First-principles data

| compound | symmetry | case | theory | remark | net magnetic moment μ [μB per atom] | measured |
|---|---|---|---|---|---|---|
| FeNi(11$\bar{2}$0) | P$\bar{6}$m2 | film thickness 7.6 Å | PBE | - | 1.70 | - |
| CoFe(1 0 0) | Cmmm | film thickness 5.6 Å | PBEsol | - | 2.34 | - |
| CsCl-type CoTi(1 1 0) | - | film thickness 8.4 Å | r²SCAN | doubtful | 0.14 | - |
| Co$_{3}$Pd$_{2}$ | - | (001)-oriented film, ~8 Å thick ({210} of the parent cubic lattice), outermost Pd replaced by Ag | LDA (VWN) | - | 1.11 | - |
| full-Heusler MnNi$_{2}$Ge(1 1 0) | - | film thickness 8.2 Å | LDA | - | 1.10 | - |
| Fe$_{2}$Ni$_{3}$ | C2/m | - | PBEsol | - | 1.44 | Fe0.4Ni0.6 (alloy, Fm-3m): saturation moment per atom = 1.45 μB |
| Ru$_{2}$FeSi(1 1 0) | Fm$\bar{3}$m | film thickness 4.2 Å | PBE | - | 0.88 | - |
| L10 iron platinum(1 0 1) | P4/mmm | film thickness 17.5 Å | PBE | - | 1.66 | - |
| HfVO$_{4}$(1 0 0) | P$\bar{4}$2$_{1}$m | film thickness 4.7 Å | PBEsol | - | 0.17 | - |
| GdRuPdSi2 | I-4m2 | (100) surface, 6.1 Å film | r²SCAN | - | 1.47 | - |
| FeRhSi | P$\bar{6}$2m | - | PBEsol | - | 0.89 | - |
| PdNi$_{3}$(1 0 0) | Pmmn | film thickness 8.3 Å | PBEsol | - | 0.59 | - |